Hf₃Ta₂NbC₆ (space group P3̄m1, No. 164) by HSE06 => D(E) averaged from about 0.4 eV below to about 0.4 eV above EF 0.230 states/eV per atom
Sr₂Pd₄Zn₃In (space group P4̄m2, No. 115) by r2SCAN => D(E) averaged from about 0.4 eV below to about 0.4 eV above EF 0.362 states/eV per atom